formula  case  method  remark  reactive adsorption energy from the gas (negative if exothermic) [eV]
adsorbed WOCl4 on unpassivated Ge(100) with a p(2×2) buckled-dimer reconstruction  coverage 0.78 per nm², reacted: split into WOCl3 (on Ge) and Cl (on Ge), 1 W-Cl bond opened  r²SCAN+rVV10  this method missed its lab check; other products may be lower  -2.42
HBr adsorbed on chlorinated rutile TiO2(110), with 2.6 terminal Cl and 2.6 bridging Cl per nm²  coverage 0.87 per nm², reacted: split into Br (on Ti) and H (on O), 1 Br-H bond opened  ωB97M-V//r²SCAN+rVV10  not checked against measurements; depends on the slab's thickness; other products may be lower  -1.10
SiH4 adsorbed on Ru(0001), with a quarter layer of O in hcp hollows (2×2)  coverage 0.99 per nm², reacted: split into SiH2 (on Ru) and 2 × H (on Ru), 2 Si-H bonds opened  rev-vdW-DF2  not checked against measurements  -2.27
ClF3/hydroxylated m-HfO2(-111), OH density 2.3 nm⁻² terminal and 2.3 nm⁻² bridging  coverage 0.76 per nm², reacted: split into F2Cl (on Hf) and F (on Hf), 1 Cl-F bond opened  ωB97M-V//r²SCAN+rVV10  not checked against measurements; other products may be lower  -3.51
atomic Cl adsorbed on zinc-blende ZnS(110), with one H2S for each top Zn, a third of them split into SH and H  coverage 0.82 per nm², reacted: on 1 Zn, H2S came loose from the slab, and in the surface 1 S-Zn bond opened  RPBE-D3//r²SCAN+rVV10  not checked against measurements; the surface is metastable, as it has a lower form; other products may be lower  -1.67
adsorption structure of SiCl4 on dehydrated a-SiO2 bearing 1.4 free OH nm⁻² and strained, surface-exposed silicon atoms  coverage 0.69 per nm², reacted: split into SiCl3 (on O) and Cl (on Si), 1 Si-Cl bond opened  ωB97M-V//r²SCAN+rVV10  the same calculation in r2SCAN+rVV10 missed its lab check; one small patch, and a learned potential made the glass; the surface is metastable, as it has a lower form; other products may be lower  -3.32
SiH2I2 adsorbed on bare Rh(111)  coverage 1.01 per nm², reacted: split into SiH (on Rh), H (on Rh) and 2 × I (on Rh), 1 Si-H and 2 I-Si bonds opened  rev-vdW-DF2  the same calculation in r2SCAN+rVV10 missed its lab check  -5.48
octafluorocyclobutane adsorbed on bare cubic TaN(100), distorted  coverage 0.65 per nm², reacted: split into C4F6 (on Ta) and 2 × F (on Ta), 2 C-F bonds opened  r²SCAN+rVV10  this method missed its lab check; the thin slab distorts; the surface is metastable, as it has a lower form  -5.33
TiCl4 adsorbed on bare rutile GeO2(110)  coverage 0.93 per nm², reacted: split into TiCl3 (on Ge and O) and Cl (on Ge), 1 Ti-Cl bond opened  rev-vdW-DF2//r²SCAN+rVV10  not checked against measurements; depends on the slab's thickness; other products may be lower  -1.60
GaEt3 adsorbed on hydroxylated wurtzite ZnO(0001), with 5.6 bridging OH per nm²  coverage 0.92 per nm², reacted: split into GaC4H10 (on O) and C2H5 (on Zn), 1 Ga-C bond opened  HSE06-D3//r²SCAN+rVV10  not checked against measurements; the slab has an unscreened polarization field; other products may be lower  -2.44
CO adsorbed on amorphous InGaZnO4 with 6.9 OH per nm²  coverage 0.86 per nm², reacted: CHO2 (with OH from the surface, on In and Zn)  HSE06-D3//r²SCAN+rVV10  not checked against measurements; one small patch, and a learned potential made the glass; the surface is metastable, as it has a lower form; other products may be lower  -0.56
HfCl4 adsorbate on a hydroxylated In2O3(111) surface (bixbyite structure) with a bridging OH coverage of 3.4 per nm²  coverage 0.56 per nm², reacted: split into HfCl3 (on In and O) and Cl (on In), 1 Hf-Cl bond opened  r²SCAN+rVV10  not checked against measurements; other products may be lower  -3.58